First-principles data

We ran r²SCAN ΔSCF on an In atom (with a share of the trapped electrons; neighbours O at 2.14, 2.28, 2.29, 2.37 and 2.50 Å; nearest metal Zn at 2.75 Å; 2.65 Å from the defect) at interstitial H (charge -1; as a hydroxyl; nearest metals Zn at 2.4 Å, Ga at 2.4 Å, Ga at 2.5 Å, In at 2.7 Å and Zn at 2.7 Å) in InGaZnO4 quenched into the amorphous state at 270 K ps⁻¹ (remark: not checked against measurements; a learned potential made the glass; the structure isn't a minimum in HSE06; it may ionize in a larger cell; metals trap two of the electrons, and in HSE06 such forms are almost never as stable as charge +1; without the cell's charged background, about 0.2 eV higher per unit of positive charge) and found that its XPS chemical shift ΔEb of the In 3d level relative to its mean in the defect-free film is -0.85 eV.